Computed values

Calculations on the reaction Cl* + H* → HCl(g) (recombinative desorption) at neighbouring atoms of two dimers in one row (Ge-Cl and Ge-H) on otherwise clean Si(001)-2×1, with its top three layers of Ge (surface cell area 2.36 nm²) with RPBE//r2SCAN+rVV10 (remark: not checked against measurements; a state with two lone dangling bonds may have a lower, spin-polarized form) yield an energy change of reaction, final state = separated products of 1.03 eV, an energy of reaction to the adsorbed products (desorption not included) of 1.05 eV and a desorption energy E$_{des}$ (gaseous product) of -0.02 eV.